reaction Mo(CH2CHCH2)Cp(CO)2* → MoCp(CO)2* + CH2CHCH2* on Mo(321) precovered with 1.8 (Cp) per nm², 1.67 nm² cell by harmonic transition-state theory on optB88-vdW//rev-vdW-DF2 (remark: the same calculation in rev-vdW-DF2 missed its lab check on clean surfaces' barriers; the barrier may be far too high, as the path may not begin at the reactant's lowest pose; DFT didn't follow the whole path; may be too fast, as any rise to the separated fragments isn't counted) → log10 of the reaction probability per collision from the gas (300 °C, if the layer doesn't block it) 0.0
reaction Ru(C6H6)(tmm)* → Ru(CH2C(CH)CH2)(C6H6)* + H* on Ru(0001) precovered with 7.5 NH per nm², 1.59 nm² cell, tmm: trimethylenemethane by harmonic transition-state theory on RPBE//rev-vdW-DF2 (remark: the layer has a lower arrangement that the search missed; any barrier to entering the layer is left out; may be too fast, as any rise to the separated fragments isn't counted) → log10 of the reaction probability per collision from the gas (300 °C, if the layer doesn't block it) -19.7